crystal	system	theory	shortest bond from adsorbate O to surface Mo [Å]
BuOH adsorbed on bare Mo(110)	coverage 0.89 per nm², intact	rev-vdW-DF2	2.24